| compound | symmetry | system | functional | mean-field Curie temperature from linear-response theory [K] | θ_CW (linear response) [K] |
|---|---|---|---|---|---|
| manganese iron silicide (Mn3Fe2Si3) | P63/mcm, hexagonal | transition: Curie | r²SCAN linear response | 1256 | 1102 |